{"compound": "amorphous InGaZnO4 of low density (5.53 g/cm³)", "system": "O atom (neighbours Ga at 1.87 Å (which has 4 O), In at 2.15 Å (5 O), In at 2.19 Å (5 O); 2.86 Å from the defect) at an O vacancy (charge 0; the missing O was bonded to 3 In; nearest metals In at 1.8 Å, In at 2.3 Å, In at 2.3 Å, Ga at 3.6 Å and Zn at 3.6 Å)", "method": "LAK with a full core hole on r2SCAN geometries", "remark": "such values missed their lab check; a learned potential made the glass", "O K-edge XAS onset shift vs. the same atom in the defect-free structure [eV]": -0.28, "change in oxygen K-edge X-ray absorption centroid energy from that of the same atom without the defect [eV]": 0.08}